First-principles data

Tl-2201 (Tl-2201) [I4/mmm, no. 139] | PBE | lattice parameter a: 3.905 angstrom | c: 23.82 angstrom | density: 7.708 g/cm^3 | mean nearest-neighbour distance: 2.140 angstrom | distance from copper to the closest atom in its first coordination shell: 1.953 angstrom | longest Cu bond length in the first coordination shell: 1.953 angstrom [observed: a = 3.866, c = 23.239 Å (O6+delta), density = 8.06 g/cm³]
TaV$_{4}$WC$_{6}$ [P-6, no. 174], -1.6% biaxial strain parallel to (0001) | r2SCAN | lattice parameter a: 4.930 angstrom | c: 5.490 angstrom | density: 9.206 g/cm^3 | mean nearest-neighbour distance: 2.124 angstrom | distance from tungsten to the closest atom in its first coordination shell: 2.127 angstrom | longest W bond length in the first coordination shell: 2.127 angstrom
ordered Ga$_{0.75}$Al$_{0.25}$P [Amm2, no. 38], -1% biaxial strain parallel to (001) | PBE | lattice parameter a: 3.857 angstrom | cell parameter along the b axis: 7.710 angstrom | c: 11.11 angstrom | density: 3.621 g/cm^3 | mean nearest-neighbour distance: 2.374 angstrom | distance from aluminum to the closest atom in its first coordination shell: 2.372 angstrom
CuGaAsCl [R3m, no. 160] | PBE+D3(BJ) | lattice parameter a: 4.048 angstrom | c: 19.70 angstrom | density: 4.341 g/cm^3 | mean nearest-neighbour distance: 2.427 angstrom
Sc5InN6 [C2/m], -1.6% biaxial strain in the (001) plane | PBE | lattice parameter a: 16.41 angstrom | cell parameter along the b axis: 3.173 angstrom | c: 5.613 angstrom | density: 5.081 g/cm^3 | mean nearest-neighbour distance: 2.222 angstrom | distance from nitrogen to the closest atom in its first coordination shell: 2.200 angstrom
Fe$_{2}$Co$_{3}$Ni$_{3}$ [Pmmm, no. 47] | PBE | lattice parameter a: 3.527 angstrom | cell parameter along the b axis: 3.565 angstrom | c: 7.038 angstrom | density: 8.717 g/cm^3 | mean nearest-neighbour distance: 2.486 angstrom | distance from iron to the closest atom in its first coordination shell: 2.485 angstrom
Fe$_{6}$ZnSi [P2/m, no. 10], uniaxial [100] strain of -0.8% | PBE | lattice parameter a: 2.498 angstrom | cell parameter along the b axis: 7.762 angstrom | c: 4.973 angstrom | density: 7.580 g/cm^3 | mean nearest-neighbour distance: 2.440 angstrom | distance from zinc to the closest atom in its first coordination shell: 2.470 angstrom
ScGaO$_{3}$ [C2/m, no. 12], -1.2% biaxial strain parallel to (010) | PBE | lattice parameter a: 12.82 angstrom | cell parameter along the b axis: 3.222 angstrom | c: 5.941 angstrom | density: 4.508 g/cm^3 | mean nearest-neighbour distance: 1.901 angstrom | distance from gallium to the closest atom in its first coordination shell: 1.847 angstrom